We ran r²SCAN on La5Ni2Al3 (Cmcm) (axes b < c < a) and found that its a is 14.284 Å, its cell length b is 6.890 Å and its c is 10.440 Å. We ran ωB97M-V//ωB97X-D3(BJ) on gaseous IrF5 (name: iridium pentafluoride) (remark: not checked against measurements; includes a large, rough spin-orbit shift) and found that its IE_v is 12.57 eV and its adiabatic ionization energy is 12.27 eV. When polar orthorhombic Pca2₁ HfO₂ with an O vacancy at the 180° domain wall on (010) (with the tetragonal pattern reversed and the polar layers in register, which is locally Pbca, at +1% biaxial strain across the polar axis, charge 0, defect at (0.25, 0.25, 0.25) of the non-polar parent's cell, 4-fold O site, one defect per 53 Å² of wall) is calculated with r2SCAN on r2SCAN+rVV10 geometries (remark: not checked against measurements), the domain-wall binding energy of the defect (positive = bound) is 0.007 eV and the energy difference between the two domains (absolute value) is 0.000 eV. When a Ga atom (neighbours O at 1.80, 1.82 and 1.90 Å; nearest metal Ga at 2.95 Å; 1.76 Å from the defect) with the most spin in its sphere at an O vacancy (charge +1; the missing O was bonded to 2 Ga and 1 Zn; nearest metals Ga at 1.8 Å, Ga at 1.8 Å, Zn at 2.2 Å, Ga at 3.2 Å and In at 3.4 Å) in a-InGaZnO₄ at a low density of 5.24 g/cm³ is calculated with HSE06 on r2SCAN geometries (remark: a learned potential made the glass; this form is never the stable one in HSE06), the spin-up minus spin-down s-electron count in the atomic PAW sphere is 0.046 electrons, the atomic p spin population (PAW sphere) is 0.069 electrons and the d-projected spin population within the atomic PAW sphere is 0.016 electrons. We ran r²SCAN on AlN (wurtzite), Ca content 25% and Zr content 25% of cation sites (stress-free, Al₂₄Ca₁₂Zr₁₂N₄₈ SQS supercell, one configuration) (remark: the same calculation in r2SCAN+rVV10 missed its lab check) and found that its in-plane optical dielectric constant (perpendicular to c) is 5.37 and its ε∞,∥ is 5.54. We ran HSE06 (partly with r2SCAN force constants) + T-matrix and Boltzmann transport on interstitial F in wurtzite BeO (P63mc) (charge -1, no free-carrier scattering, averaged over directions) (remark: the same calculation in r2SCAN missed its lab check on dopants that give free carriers; the defect's scattering is probably a little low) and found that its lattice thermal conductivity κL (300 K, 1e17 defects/cm³) is 381 W m⁻¹ K⁻¹, its kL (300 K, defect conc. 1e18 cm⁻³) is 374 W m⁻¹ K⁻¹, its κ_lat(300 K) at a defect concentration of 1×10¹⁹ cm⁻³ is 313 W m⁻¹ K⁻¹, its phononic thermal conductivity at room temperature with 1 × 10²⁰ defects per cubic centimeter is 150 W m⁻¹ K⁻¹ and its lattice part of the thermal conductivity at room temperature with 1 × 10²¹ defects per cm³ is 48.5 W m⁻¹ K⁻¹. We ran HSE06 on r2SCAN geometries on an O atom (bonded to 3 Ga; 3.15 Å from the defect) at interstitial H (charge -1; as a hydroxyl; nearest metals Ga at 2.5 Å, Ga at 2.5 Å, Ga at 2.8 Å, Ga at 3.0 Å and Ga at 3.0 Å) in am-Ga₂O₃ (remark: such values missed their lab check; a learned potential made the glass; metals trap two of the electrons, and in HSE06 such forms are almost never as stable as charge +1; includes a lasting rearrangement of the glass) and found that its ¹⁷O quadrupole coupling constant (C_Q) is 5.80 MHz. When the gas-phase dissociative ionization e⁻ + AlEt3 → AlEt2 + C2H5⁺ + 2 e⁻ is calculated with ωB97M-V//ωB97X-D3(BJ) (remark: not checked against measurements), the thermochemical threshold at 0 K is 11.35 eV. When Rh(CH₂CHCH₂)₃* → Rh(CH₂CHCH₂)₂* + CH₂CHCH₂* on NH/Rh(111) (NH precoverage = 5.7 nm⁻²) (periodic surface cell of 1.57 square nanometres) is calculated with rev-vdW-DF2 (remark: this method missed its lab check on clean surfaces' barriers; any barrier to entering the layer is left out; no saddle, and the path may rise further), the apparent barrier along the proposed path, referenced to the gas-phase reactant is 0.10 eV. We ran PBEsol on HSE06 geometries on a zirconium vacancy in monoclinic ZrO₂ (charge -3, spin 1/2, about C1 symmetry, nucleus: O with 4 Zr at 2.18 to 2.30 Å and 1 O at 2.20 Å, 2.2 Å from the atom with the most spin) (remark: this charge is never the stable one) and found that its isotropic hyperfine interaction with the oxygen-17 nucleus is -44.5 MHz, its ¹⁷O anisotropic HFCC A_aniso (A∥ = A_iso + 2A_aniso) is -38.0 MHz, its electric quadrupole interaction constant eQV_zz/h of O-17 is -3.61 MHz and its N↑ − N↓ in the atom's Voronoi cell is 0.242 electrons. We ran ωB97M-V//ωB97X-D3(BJ) on the gas-phase dissociation SnH2Ph⁻ → SnHPh + H⁻ (remark: not checked against measurements) and found that its dissociation energy at 0 K is 3.15 eV. We ran PBE0-D3(BJ) on r2SCAN+rVV10 geometries on the reaction Ti-O + H2O → Ti-OH + H-O of one molecule with one Ti-O bond in amorphous SrTiO3 (at one 1.83 Å bond picked as typical, with the attacked Ti bonded to 5 O, and the leaving O to 2 Ti and 2 Sr at angles of 90°, 94° and 129° to the bond) (remark: a learned potential made the glass; the attacked bond doesn't fully break) and found that its theoretical transition-state band gap at Γ is 5.42 eV and its theoretical Γ–Γ gap of the periodic cell in the product configuration is 5.48 eV.